{"compound": "Hg9S11Sr3Te", "space_group": "C2, no. 5", "method": "r2SCAN+rVV10", "modulus of elasticity in shear [GPa]": 16, "Young's modulus E [GPa]": 42}
{"compound": "Ge2I6Sn", "space_group": "Fdd2, no. 43", "method": "r2SCAN+rVV10", "modulus of elasticity in shear [GPa]": 9, "Young's modulus E [GPa]": 22}